Formula & Symmetry & Theory & Remark & Bulk-to-shear modulus ratio & v$_l$ [km/s] & Transverse wave speed c$_T$ [km/s] & Average sound velocity [km/s] & θ$_D$ [K] & Minimum lattice thermal conductivity [W/m·K] \\
\hline
Ba$_2$SrSnS$_4$ & Imma, No. 74 & r²SCAN+rVV10 & - & 1.86 & 4.52 & 2.53 & 2.82 & 273 & 0.56 \\
BaBi$_6$O$_4$(PO$_4$)$_4$ & P$\bar{1}$, No. 2 & DFT (r2SCAN) & - & 1.76 & 3.98 & 2.26 & 2.52 & 311 & 0.81 \\
Sc$_5$Sb$_2$ & Cmcm, No. 63 & DFT (r2SCAN) & metallic, and in good metals electrons carry most of the heat & 1.66 & 5.27 & 3.04 & 3.38 & 351 & 0.77 \\
Er$_2$Ni$_2$In & P4/mbm, No. 127 & DFT (r2SCAN) & metallic, and in good metals electrons carry most of the heat & 2.23 & 3.89 & 2.06 & 2.30 & 257 & 0.62 \\
Zr$_2$Ni$_3$Rh$_3$ & Pmmm, No. 47 & DFT (r2SCAN) & metallic, and in good metals electrons carry most of the heat & 2.00 & 5.86 & 3.21 & 3.57 & 440 & 1.2 \\
Sr$_2$MnTiO$_5$ & Ima2, No. 46 & r²SCAN+U & - & 2.00 & 6.46 & 3.54 & 3.94 & 491 & 1.3 \\
GdMnGe$_2$O$_7$ & Cmme, No. 67 & r²SCAN+U & - & 2.09 & 6.32 & 3.42 & 3.81 & 503 & 1.4 \\
La$_4$SiAsTe$_2$ & P2/m, No. 10 & r²SCAN+rVV10 & metallic, and in good metals electrons carry most of the heat & 1.74 & 4.30 & 2.45 & 2.73 & 256 & 0.51 \\
Y6SnSe2S3 & C2/m & DFT (r2SCAN) & metallic, and in good metals electrons carry most of the heat & 1.70 & 5.25 & 3.02 & 3.35 & 348 & 0.76 \\
AgPtScO$_4$ & Imma, No. 74 & DFT (r2SCAN) & - & 4.20 & 5.01 & 2.13 & 2.41 & 305 & 0.93 \\
Ta$_4$Nb$_3$W$_2$ & C2/m, No. 12 & DFT (r2SCAN) & metallic, and in good metals electrons carry most of the heat & 3.72 & 4.48 & 1.99 & 2.25 & 258 & 0.70 \\
Tb4FeGa12 & Im-3m & DFT (r2SCAN) & metallic, and in good metals electrons carry most of the heat & 1.50 & 4.41 & 2.62 & 2.90 & 327 & 0.77 \\